DFT results

Crystal, Space group, observed, Method, Result
Y7HgZr8N16, P-1, -, PBEsol, mass per unit volume 7.15 g/cm³; E_hull (compound itself excluded from the hull) 87 meV/atom; Fermi-level density of states 0.25 per eV per atom
BaSnS2, P21/c, band gap = 2.4 eV (monoclinic), HSE06, calculated band gap 2.3 eV
ZrTa24W7, Fm-3m, -, r²SCAN, mass per unit volume 16.89 g/cm³; E_hull (compound itself excluded from the hull) 46 meV/atom; atomisation energy per atom 7.90 eV per atom; Fermi-level density of states 1.12 per eV per atom
Cu2MgIn2S5, Cm, -, r²SCAN+rVV10, elastic shear modulus 24 GPa; modulus of elasticity in tension 66 GPa